First-principles data

Calculations on Ca4 Fe1 N2 Ni1 Pt2 (space group I4/mmm, no. 139) with r²SCAN yield a V/N of 17.5 Å³ per atom.

Calculations on Al3 As2 Sb1 (space group Imm2, no. 44) (+1.5% biaxial strain in the (010) plane) with GGA-PBEsol yield a V/N of 25.4 Å³ per atom.